| Crystal | Space group | Case | Theory | Remark | Result |
|---|---|---|---|---|---|
| water-solvated [ReOF5(H2O)] complex | - | pentagonal bipyramidal, singlet | B3LYP-D4/C-PCM with no outer waters | - | oxygen–hydrogen bond length for the most positive hydrogen 0.978 Å; zero point energy EZP 108.1 kJ mol⁻¹; Re coordination number 7 |
| In2O3 in the amorphous state | - | O atom (of a hydroxyl; neighbours In at 2.18 Å (which has 6 O), In at 2.23 Å (5 O), In at 2.36 Å (6 O); H at 0.984 Å; 0.98 Å from the defect) at interstitial H (charge +1; as a hydroxyl; nearest metals In at 2.5 Å, In at 2.6 Å, In at 2.9 Å, In at 3.1 Å and In at 3.3 Å) | HSE06 ΔSCF on r2SCAN geometries | a learned potential made the glass; the structure isn't a minimum in HSE06; without the cell's charged background, about 0.2 eV higher per unit of positive charge | O 1s XPS binding energy shift vs. the mean over O atoms in the defect-free film 2.10 eV |
| α-quartz SiO2 | P3221 | Ge on Si's site next to Ge on Si's site, charge 0, atom: Ge with 4 O at 1.73 to 1.74 Å, part of the defect | r2SCAN ΔSCF | such values missed their lab check | Ge 2p XPS chemical shift vs. Ge on the Si site (q = 0) -0.07 eV; initial-state contribution to the Ge 2p core-level shift relative to substitutional Ge on the Si site in charge state 0 -0.02 eV; final-state screening term in ΔEB(Ge 2p) relative to Ge_Si(q = 0) -0.05 eV |
| uncovered amorphous HfO2 surface | - | etch step Cl2(g) → Cl (on 1 Hf and 1 O) + Cl (on 1 Hf) (Cl2 breaking its Cl-Cl bond), 1.19 nm² cell | RPBE//r2SCAN+rVV10 | not checked against measurements; one patch of a glass that a learned potential made | ΔE‡ relative to the adsorbed state 0.23 eV; transition-state energy relative to the separated reactants 0.07 eV; Eb,rev 0.36 eV |
| a-Al2O3 (7.2 OH/nm²) | - | reaction O-H* + BuCN → O-(BuCN·H)* (BuCN = pentanenitrile), 1.11 nm² cell, gas at 10 Pa | transition-state theory on r2SCAN+rVV10 | this method missed its lab check on sticking probabilities; a higher saddle may lie on the way; one patch of a glass that a learned potential made; the product can fall back, so it assumes a further step that takes 1 s; the slab has a lower form | log10(r_net / s⁻¹) per site at 150 °C, competing reactions neglected -7.5; log10(r_net / s⁻¹) per site at 250 °C, competing reactions neglected -8.8; log10(r_net / s⁻¹) per site at 350 °C, competing reactions neglected -9.7; log10(r_net / s⁻¹) per site at 450 °C, competing reactions neglected -10.4 |
| Au | - | substitutional Ga atom | r²SCAN | the same calculation in PBEsol missed its lab check | relaxation volume -1.6 Å3; rate of change of formation energy with (111) in-plane biaxial tensile strain 8 meV/%; strain derivative of the defect formation energy under uniaxial tension along [100] 1 meV/% |
| wet-etch step in which aqueous F⁻ breaks the Ti-N bond of Ti(OH)3-NH2 (a surface cluster model of surface-oxidized titanium nitride) | - | 3 further explicit waters, etchant at 1 mol/L, a path on which the metal first binds the new group | ωB97M-V/C-PCM//B3LYP-D4 | this method missed its lab check; includes the metal's uptake of water; the metal may hold too few waters | ΔG of the reactant complex vs. separated reactants (25 °C) -2.3 kJ mol⁻¹; G_rel of the 1st TS (forming Ti–F bond, 25 °C, zero at separated reactants) 7.4 kJ mol⁻¹; G_rel of the intermediate after coordination of a new non-water ligand to the metal and before bond cleavage (25 °C, reference: separated reactants) -30.9 kJ mol⁻¹; ΔG of TS2 vs. separated reactants (Ti–N cleavage, 25 °C) -17.6 kJ mol⁻¹; ΔGPC relative to isolated reactants (T = 25 °C) -24.2 kJ mol⁻¹ |
| InGaZnO4 in a low-density amorphous state at 5.53 g/cm³ | - | Ga atom (bonded to 4 O; 2.08 Å from the defect) at an O vacancy (charge +2; the missing O was bonded to 1 In, 2 Ga and 1 Zn; nearest metals Ga at 2.1 Å, Ga at 2.2 Å, In at 2.5 Å, Zn at 2.8 Å and Ga at 3.7 Å) | LAK on r2SCAN geometries | such values missed their lab check; a learned potential made the glass | C_Q(⁷¹Ga) 24.7 MHz |